Within r²SCAN ΔSCF on r²SCAN+rVV10 geometries, a surface Ru atom (bonded to 9 Ru, and to C of the adsorbate; 0.1 Å above the adsorbate-free surface's top heavy atom; one of 2 alike) beside intact adsorbed CF2 on bare Ru(0001) (coverage 0.99 per nm²) (remark: its lab check passed, but had no case like this) is found to have a Ru 3d5/2 binding energy (referenced to the Fermi level, calibrated to one measured line) of 279.69 eV, a Ru 3d5/2 binding energy shift relative to the substrate peak of -0.31 eV, a ΔBE_initial(Ru 3d5/2) vs. substrate peak of -0.29 eV and a Ru 3d5/2 XPS shift due to final-state effects, measured from the substrate's own peak of -0.02 eV.